First-principles data

## one adsorbed tantalum atom at a step with a triangular microfacet (B type) on the (111) surface of palladium
GGA-PBEsol results
remark: the adatom is metastable, as it's lower once it enters or rearranges the surface; the program warned about an electronic state
d(Pd)_min at the bottom of the step: 2.40 Å
Bader net atomic charge at the bottom of the step: 1.32 e
unsigned Hirshfeld atomic spin moment at the foot of the step: 0.00 μB